r2SCAN+rVV10 gives the SrTiO₃(100)/FeS₂(100) interface a work of separation per unit area of 0.891 J/m², a shortest interatomic distance across the interface of 2.60 Å and an interface dipole potential step ΔV of 0.613 eV.
r2SCAN+rVV10 with HSE06 band edges predicts that LiZnP(110)/BaSnO₃(110) has a valence band offset of LiZnP with respect to BaSnO₃ of 3.01 eV and a conduction band offset of LiZnP with respect to BaSnO₃ of 2.28 eV.
r2SCAN+rVV10 predicts that the RuO₂(100)/monoclinic Ga₂O₃(100) interface has a shortest interatomic distance across the interface of 1.89 Å and an interface dipole potential step ΔV of 0.283 eV.
r2SCAN+rVV10 with HSE06 band edges gives KF(100)/CaBr₂(100) a valence band offset of KF with respect to CaBr₂ of 0.528 eV and a conduction band offset of KF with respect to CaBr₂ of 3.04 eV.
r2SCAN meta-GGA gives HfSi₃/a-HfO₂ (remark: a learned potential made the glass; this method failed a lab check: effective work function on HfO₂) an eWF of 3.87 eV.
HSE06 with spin–orbit coupling predicts that the Ge/GaAs₀.₀₆₂₅P₀.₄₃₇₅Sb₀.₅ heterojunction grown on Ge(110) has a valence band offset of Ge with respect to GaAs₀.₀₆₂₅P₀.₄₃₇₅Sb₀.₅ of 0.153 eV, a calculated E_g(Ge) of 0.716 eV and a calculated E_g(GaAs₀.₀₆₂₅P₀.₄₃₇₅Sb₀.₅) of 1.01 eV.
r2SCAN+rVV10 predicts that the Sr₂Nb₅O₉(001)/IrSi(011) interface has a work of separation per unit area of 1.65 J/m², a shortest interatomic distance across the interface of 1.80 Å and a ΔΦ (Sr₂Nb₅O₉ relative to IrSi) of -2.07 eV.
r2SCAN+rVV10 predicts that P4/mmm TiAl(110) on Fm-3m CaS(100) has a shortest interatomic distance across the interface of 2.59 Å and an interface dipole potential step ΔV of 1.39 eV.